PBEsol gives a neutral vacancy on the N sublattice (site 1 of 2) in β-Si$_{3}$N$_{4}$ (28 atoms per supercell) an average outward displacement of the defect's nearest neighbors of -0.102 Å and a maximum change in position of a host atom of 0.201 Å. PBE predicts that hcp Sc(0001) surface (No. 194) (10.3 Å slab) has a surface energy of 1.27 J/m^2. revPBE+D3 gives wurtzite GaP(10$\bar{1}$0) surface (No. 186) (10.1 Å slab) a valence band maximum below the vacuum level of 5.16 eV. Experimentally, GaP (F-43m) has an ionisation energy of 6.01 eV. PBE0@PBE gives an isolated sheet of ordered AlSe$_{0.5}$S$_{0.5}$ (No. 160) (1 monolayer) (remark: doubtful) a valence band maximum below the vacuum level of 6.89 eV. LDA gives a (0001) slab of NbSi$_{2}$ (niobium silicide) (t ≈ 9 Å, outermost Nb atoms replaced with Mo) a workfunction of 4.64 eV. PBEsol predicts that Sr$_{3}$Nb$_{2}$TiO$_{9}$ (strontium niobium titanium oxide) (No. 164) has an electronic density of states near the Fermi level (within about 0.4 eV) of 0.217 states/eV per atom. LAK gives SnSb$_{2}$Se$_{2}$Te$_{2}$ (No. 160) a calculated E$_{g}$ of 0.15 eV. PBE gives the (11-20) surface of MoRu (P-6m2) (4.1 Å film) an electronic density of states near the Fermi level (within about 0.2 eV) of 1.305 states/eV per atom. MACE-MPA-0+D3(BJ) (machine-learned potential) gives ordered Ca$_{2}$TiSi$_{0.5}$Ge$_{0.5}$O$_{6}$ (No. 139) a highest Gamma-point phonon wavenumber of the calculated cell of 954.1 cm⁻¹. PET-OMat-S+D3(BJ) (machine-learned potential) predicts that S-site Cl (site 2 of 3) in SnHfS$_{3}$Se (No. 156) (substituted fraction x = 1/12) has an energy of substitution of -0.30 eV. LDA gives AuGa intermetallic (No. 62) an electronic density of states near the Fermi level (within about 0.4 eV) of 0.239 states/eV per atom. r2SCAN predicts that Si substituting for Au in AuPS4 (I-4) (1 in 4) has a unit-cell edge length a of 6.171 Å, a unit cell dimension c of 7.340 Å, a mean dopant–neighbour distance over the 4 closest atoms of 2.153 Å and a change in cell volume per atom of 1.100 %. HSE06@PBE gives a sheet of GeSiP2 (Cm) (3 layers) (remark: doubtful) a valence band maximum below the vacuum level of 5.04 eV. SevenNet-0 (machine-learned potential) predicts that the (100) surface of Zn2Al5 (C2/m) (14.1 Å film) has a surface energy of 0.60 J/m^2. PBE gives C-site B (next to 4 Nb and 2 Ta) in Ta$_{2}$NbC$_{3}$ (tantalum niobium carbide) (No. 139) (substituted fraction x = 1/15) a unit-cell edge length a of 3.170 Å, a unit cell dimension c of 13.49 Å, a mean dopant–neighbour distance over the 6 closest atoms of 2.247 Å and a change in cell volume per atom of 0.489 %. LDA gives a neutral vacancy on the La sublattice (site 1 of 3) in LaY intermetallic (No. 160) (24 atoms per supercell) an electronic density of states near the Fermi level (within about 0.4 eV) of 1.550 states/eV per atom.